Crystal	Symmetry	Case	Theory	Computed Eg [eV]
Mg5AgIn4 (110) surface	P4/mmm	slab thickness = 4.6 Å	HSE	0.00
Ba4Mg4Si3Ge	Pm	-	HSE	0.39
Ce2N2Se (11-20) surface	P-3m1	slab thickness = 7.8 Å	TASK	1.56
Sc4FeAl3 (110) surface	P4/mmm	slab thickness = 6.8 Å	r²SCAN	0.00
HgZnSeTe	P3m1	(11-20) surface, 8.6 Å film	HSE	1.81
YCuP (110) surface	I41md	slab thickness = 4.1 Å	HSE	0.00
Fe2Pd8Au	-	(001) film, ~12 Å thick, indexed on the ordered crystal's axes, outermost Pd replaced by Cu	HSE	0.00
Cd2SiGeP2As2	P1	-	HSE	1.58